compound, space group, experiment, method, result
orthorhombic AcCuMgSe₃, Cmcm, -, HSE, E_f -1.5 eV atom⁻¹
tetragonal Li₂In₃, P4/m, -, GGA-PBEsol, E_f -0.2 eV atom⁻¹
hexagonal NiPdAs, P-62m, NiPdAs (majakite): density = 10.42 g/cm³ (X-ray density), r²SCAN, ρ 9.64 g cm⁻³; atomisation energy per atom 4.18 eV atom⁻¹; total density of states (TDOS) at E_F 0.63 per eV per atom
Cs3Ag2AuBi2, C2/m, -, r2SCAN+rVV10, net magnetization 0.0 μ_B/atom
orthorhombic Ca₄MnO₅, Pmmn, -, r2SCAN+U, volume 13 A^3/atom
monoclinic SrLa₃Co₂O₈, Cm, -, r2SCAN+U, volume 13 A^3/atom
tetragonal VO(PO₄), P4/n, -, HSE, computed E_gap 3.1 eV
TlSrHfTaO6, F-43m, -, r²SCAN, net magnetization 0.0 μ_B/atom